First-principles data

| compound | space group | system | functional | remark | result |
|---|---|---|---|---|---|
| CuAl2 | - | thin film exposing the (010) face, about 8 Å thick ({110} on the underlying cubic axes), with Ni for the outermost Cu | rev-vdW-DF2 | - | mean density of states in a window of roughly ±0.2 eV centred on E_F 0.365 states/eV per atom |
| monoclinic Cd2Al10Ag3Au9Sr6 | P2 | far pair | DFT (PBEsol) | doubtful: the reference from which the result counts may be unsound | defect–defect interaction energy (negative if attractive) 0.040 eV |
| Ti3Ta3Si4 | C2 | neutral Ti-on-Ta antisite (6-fold site), 30-atom cell | HSE06 hybrid DFT | - | mean density of states in a window of roughly ±0.4 eV centred on E_F 0.289 states/eV per atom |
| cubic perovskite barium zirconate | - | Cr incorporated on the Zr sublattice, 1 in 8 | DFT-LDA | - | total spin moment per cell 2.002 μB; maximum spin magnetic moment on a single atom 1.859 μB |
| tetragonal Rh2KAs2 | I4/mmm | (101) slab, 11.4 Å film | DFT (PBEsol) | - | workfunction 4.24 eV |
| Ca6Pt5Au | Immm | (001) surface, 22.0 Å film | DFT (PBEsol) | - | workfunction 2.96 eV |
| tetragonal Hf3Te2 | I4/mmm | Re incorporated on the Hf sublattice (10-fold site), 1 in 15 | r2SCAN+rVV10 | - | mean density of states in a window of roughly ±0.4 eV centred on E_F 0.401 states/eV per atom |
| Sc3Cu2Al7 | C2/m | Sn substituting for Al (6-fold site), 1 in 21 | r2SCAN meta-GGA | - | mean density of states in a window of roughly ±0.4 eV centred on E_F 0.367 states/eV per atom |
| tetragonal Fe3Ta2La | P4/mmm | (110) slab, 4.3 Å film | r2SCAN+rVV10 | doubtful: the reference from which the result counts may be unsound | surface energy 1.67 J/m^2 |
| rhombohedral InRuZr6 | R-3 | - | r2SCAN meta-GGA | - | mean atomic volume 21.6 A^3/atom |
| monoclinic Ge2SiC | Pm | neutral Si-site vacancy (next to 2 Ge and 2 Si), 24-atom cell | DFT (PBEsol) | - | mean density of states in a window of roughly ±0.4 eV centred on E_F 0.173 states/eV per atom |
| rhombohedral ordered Hf0.25Zr0.75S2 | R-3m | ultrathin sheet, 1 layer | rev-vdW-DF2 | - | ionization potential 6.58 eV |
| TiNbCN | P-6m2 | P substituting for C (next to 5 Nb), 8.33% P | DFT (PBEsol) | - | mean density of states in a window of roughly ±0.4 eV centred on E_F 0.485 states/eV per atom |
| trigonal ordered Cs0.5Na0.5CdSb | P-3m1 | (11-20) slab, 4.8 Å film | DFT (PBEsol) | - | ionization potential 3.64 eV |
| rhombohedral Ag2Au2Mg3 | R-3m | - | DFT (PBEsol) | - | mean atomic volume 17.4 A^3/atom |
| orthorhombic Al2GaB2N5 | Imm2 | (010) slab, 21.4 Å film | GW (G0W0 from r2SCAN) | - | calculated E_g (direct) 3.510 eV |
| orthorhombic ordered Hf0.5Ti0.5Te2 | Imma | In incorporated on the Hf sublattice, 1 in 4 | PET-OMat-S (machine-learned potential) | - | substitution energy E_sub 2.00 eV |
| monoclinic Mo2La2C3 | C2/m | - | PET-MAD-S 1.6 (machine-learned potential) | - | formation enthalpy -0.29 eV atom⁻¹ |
| trigonal Sb4AsTe7 | P-3m1 | - | r2SCAN meta-GGA | doubtful: it includes the strain energy of another functional's geometry | formation enthalpy -0.05 eV atom⁻¹ |
| monoclinic YLa5Sb6 | C2/m | (010) slab, 13.6 Å film | r2SCAN meta-GGA | - | mean density of states in a window of roughly ±0.2 eV centred on E_F 0.139 states/eV per atom |
| monoclinic ZrMo2O8 (zirconium molybdate) | C2/m | Ta incorporated on the Zr sublattice, 1 in 4 | r2SCAN+rVV10 | - | substitution energy E_sub 2.23 eV |
| monoclinic InAg2Se2S | Cc | (010) slab, 18.7 Å film | r2SCAN meta-GGA | - | calculated bandgap energy 0.00 eV |
| hexagonal BaNiO3 (barium nickelate) | P63mc | Ir incorporated on the Ni sublattice, 1 in 6 | HISS | - | calculated occupied-unoccupied gap 2.766 eV; total spin moment per cell 1 μB; maximum spin magnetic moment on a single atom 0.626 μB |
| tetragonal HfSiC2 | P-4m2 | B incorporated on the C sublattice, 1 in 16 | r2SCAN meta-GGA | - | lattice parameter a 3.308 Å; unit-cell parameter c 4.820 Å; avg. dopant–NN distance (4 neighbors) 2.154 Å; volume change per atom 0.944 % |